Calculated properties

Crystal; Case; Theory; Remark; Trap energy E_T − E_V for the +1/0 transition, with E_V of 4H-SiC [eV]
Si dangling bond (backed by three C) with P in place of the Si near the interface of SiO2 on the polar faces of 4H-SiC (model 3); depth 0.7 Å in the 4H-SiC, SiO2 on Si-face (0001), interface 1; TASK; "one site in one model; the same calculation in HSE06 missed its lab check"; 0.36